When Sc2PAsO8 [Cmmm] is calculated with hybrid DFT (HSE06), the theoretical bandgap energy is 2.71 eV. We ran hybrid DFT (HSE06) on Co substituting for Hf (CoHf) in cotunnite HfO2 [Pnma] (25% Co) (remark: doubtful: the cells may be in different spin or electronic states, so their differences needn't come from the stated change) and found that its theoretical largest Eg near the Fermi energy is 1.262 eV and its theoretical E_gap (HOMO-LUMO) is 1.181 eV. Experiment gives undoped HfO2 (phase not stated) a band gap of 5.8 eV (approximate value). When half-Heusler ZrRuSb is calculated with DFT (PBEsol), the enthalpy of formation is -0.57 eV per atom. When Fe substituting for Co (site 1 of 3) in Co7B3 [P63mc] (1 in 28) is calculated with r2SCAN+rVV10 (remark: doubtful: it includes the strain energy of another functional's geometry), the substitution energy E_sub is -0.10 eV. We ran hybrid DFT (HSE06) on Cl substituting for O (6-fold site) in Na4NpO5 [I4/m] (1 in 15) and found that its theoretical E_gap (HOMO-LUMO) is 1.344 eV, its total magnetization of the cell is 4 μB and its largest single-site spin moment (m_max) is 2.168 μB. We ran DFT (r2SCAN) on Hg substituting for Cd (HgCd) (next to 2 Se and 2 Te) in MgCd2SeTe2 [Imm2] (1 in 10) and found that its theoretical largest Eg near the Fermi energy is 1.343 eV and its theoretical E_gap (HOMO-LUMO) is 1.343 eV. We ran r2SCAN+SOC on Hf substituting for Ti in MgTi2Nb [P4/mmm] (1 in 16) (remark: doubtful: it includes the strain energy of another functional's geometry) and found that its substitution energy E_sub is 0.08 eV. We ran hybrid DFT (HSE06) on CaRh2Ge2(100) surface [P4/nmm] (4.2 Å film) (remark: doubtful: it includes the strain energy of another functional's geometry) and found that its surface energy is 1.23 J m-2.